DFT results

Task: estimate the r2SCAN meta-GGA result for Y4MgRh3O12 [P-1].
Answer: unscreened plasma frequency 1.02 eV, RMS Fermi velocity 1.15 ×10⁵ m/s, ρ0 × λ 58.8 ×10⁻¹⁶ Ω m², smallest principal plasma frequency 0.60 eV, maximum Drude plasma frequency 1.33 eV and ρ0λ along the best axis 39.0 ×10⁻¹⁶ Ω m²